Simulation summary

Crystal & Space group & Case & Theory & Result \\
\hline
barium selenite (001) & Cc, #9 & - & r²SCAN & surface energy 0.37 J/m^2 \\
MgGe3Te4 & R3m & temperature: 300 & r2SCAN+rVV10 & r2SCAN-BTE phonon thermal conductivity at 300 K, maximised over all directions 2.75 W/mK; r2SCAN-BTE orientationally averaged lattice thermal conductivity at 300 K in the isotopically pure limit 2.64 W/mK; four-phonon contribution to the total scattering rate of heat-carrying phonons at 300 K (BTE, r2SCAN) 14.8 %; mean free path above which phonons carry half of the heat at 300 K (Boltzmann transport, r²SCAN) 9.1 nm; phononic thermal conductivity κph parallel to the crystallographic a axis at 300 K from the BTE at the r2SCAN level 2.75 W/mK; phonon thermal conductivity along b at 300 K from r²SCAN Boltzmann transport calculations 2.75 W/mK \\